Calculated properties

Crystal; Symmetry; Case; Functional; Result
Zr₂AlC; R3̄m, rhombohedral; with the lattice vectors of Zr₂GaC; DFT (r2SCAN); "resistivity–mean free path product in the basal plane 13.54 10⁻¹⁶ Ω m²; product of resistivity and electron mean free path along the c direction 47.70 10⁻¹⁶ Ω m²"
LaPd2Ga; R-3m; on the lattice of LaNi2Ga; hybrid DFT (HSE06); "near-Fermi-level density of states (DOS, window half-width ≈ 0.2 eV) 0.433 states/eV per atom; average vF 6.311 10⁵ m/s"